When the (110) surface of MnNi2Zn [Fm-3m] (8.0 Å film) is calculated with r2SCAN+rVV10, the workfunction is 4.69 eV. We ran HSE06 on a (11$\bar{2}$0)-oriented trigonal InGaAlAs$_{3}$ surface [P3m1, trigonal] (8.2 Å slab) and found that its electron affinity χ is 3.75 eV. We ran r²SCAN on the neutral chlorine self-interstitial in trigonal KLiMnCl$_{6}$ [P312, trigonal] (supercell of 27 atoms) and found that its maximum change in position of a host atom is 0.227 Å. We ran PBEsol on C substituting for P in BaGaP2O8 [C2/m] (1 in 8) (remark: doubtful: the average over energy may be far from the value at the Fermi level itself, and can even change the other way) and found that its average DOS within approximately ±0.4 eV of the Fermi level is 0.654 states/eV per atom. When a (110)-oriented tetragonal Rh$_{4}$PtGa$_{5}$ surface [P4/mmm, tetragonal] (6.2 Å slab) is calculated with r²SCAN, the average nearest-neighbor distance ⟨d$_{NN}$⟩ is 2.574 Å, the film thickness (nucleus to nucleus) is 4.598 Å and the shortest interatomic distance d$_{min}$ is 2.496 Å. When a (010)-oriented monoclinic Y$_{6}$As$_{5}$Bi surface [C2/m, monoclinic] (18.6 Å slab) is calculated with r²SCAN, the average nearest-neighbor distance ⟨d$_{NN}$⟩ is 2.871 Å, the film thickness (nucleus to nucleus) is 16.81 Å and the shortest interatomic distance d$_{min}$ is 2.797 Å. We ran PBEsol on a tantalum-for-niobium substitution (site 2 of 5) in monoclinic Nb$_{5}$CrCN$_{5}$ [Pm, monoclinic] (sublattice concentration 1/10) (remark: not the ground state) and found that its average DOS within approximately ±0.4 eV of the Fermi level is 0.440 states/eV per atom, its near-E$_{F}$ spin polarization is 7.12 %, its net spin magnetic moment per cell is 5.654 μ_B and its largest on-site spin moment is 2.438 μ_B. When a (001)-oriented cubic KAt surface [Fm$\bar{3}$m, cubic] (14.4 Å slab) is calculated with TM, the electron affinity χ is 2.08 eV. We ran PBEsol on a tantalum-for-germanium substitution in chalcopyrite ZnGeAs$_{2}$ [I$\bar{4}$2d, tetragonal] (6.25% Ta-doped) (remark: doubtful: the moment doesn't fit the electron count, so bands are partly filled on this k-mesh) and found that its calculated maximum bandgap in the neighbourhood of the Fermi energy is 0.318 eV and its calculated E$_{LUMO}$ − E$_{HOMO}$ is 0.000 eV. Measurements on undoped ZnGeAs2 (chalcopyrite, I-42d) find a band gap of 1.15 eV (300 K). We ran r2SCAN+D3(BJ) on a neutral missing magnesium atom (site 2 of 2) in monoclinic Mg$_{2}$CdSn$_{3}$O$_{6}$ [Cm, monoclinic] (supercell of 48 atoms) and found that its average outward displacement of the defect's nearest neighbors is 0.122 Å and its maximum change in position of a host atom is 0.164 Å. We ran LDA on a neutral missing silicon atom (next to 2 Ge and 2 Si) in rhombohedral ordered Si$_{0.5}$Ge$_{0.5}$ [R3, rhombohedral] (32-atom host supercell, Si-rich regime) (remark: doubtful: it includes the strain energy of another functional's geometry) and found that its defect formation enthalpy ΔH$_{f}$ is 1.51 eV. When a (110)-oriented tetragonal Hf$_{5}$Zn$_{3}$ surface [P4/mmm, tetragonal] (9.0 Å slab) is calculated with r²SCAN, the average nearest-neighbor distance ⟨d$_{NN}$⟩ is 2.825 Å, the film thickness (nucleus to nucleus) is 7.080 Å and the shortest interatomic distance d$_{min}$ is 2.783 Å.